Calculated properties

## H on O's site in a stack of amorphous HfO2 between TiN(001) electrodes, 8.3 Å from the electrode's outer plane at interface 1, in the amorphous HfO2, at a site bonded to 3 Hf, 8.6×10¹³ per cm²
r²SCAN results
remark: one site in one model
defect charge q for the Fermi level at that of the electrode: 1 e
number of electrons transferred from the defect to the electrode (Bader): 0.43
net atomic charge of H from Bader analysis: -0.58 e
distance from the H atom to its nearest bonded neighbour, Hf: 1.990 Å